Simulation summary

a V_N carrying 2 extra H atoms near the Si3N4 interface with the polar faces of Al0.25Ga0.75N (in Al0.25Ga0.75N, 1.4 Å from the metal-polar Al0.25Ga0.75N(0001)/Si3N4 interface (no. 1)) was studied in HSE06 (remark: one site in one model; a metastable level; the passivant doesn't stay bonded at the defect; its depth differs with its charge; this method missed its lab check), where its transition level above valence band of Al0.25Ga0.75N (+3/+2) equals 2.37 eV and its transition level above valence band of Al0.25Ga0.75N (+2/+1) equals 2.01 eV.
Within HSE06, N replacing O near the interface of SiO2 on the polar Al0.25Ga0.75N surfaces (2.1 Å into amorphous SiO2 from interface 2 (N face, (000-1), of Al0.25Ga0.75N against SiO2), site bonded to 1 Ga + 1 Si) (remark: one site in one model; this method missed its lab check) is found to have a transition level above valence band of Al0.25Ga0.75N (+2/+1) of 0.85 eV, a transition level below conduction band of Al0.25Ga0.75N (+2/+1) of 2.87 eV, a transition level above valence band of amorphous SiO2 (+2/+1) of 1.71 eV, a transition level below conduction band of amorphous SiO2 (+2/+1) of 5.77 eV, a transition level above valence band of Al0.25Ga0.75N (+1/0) of 1.65 eV and a transition level below conduction band of Al0.25Ga0.75N (+1/0) of 2.07 eV.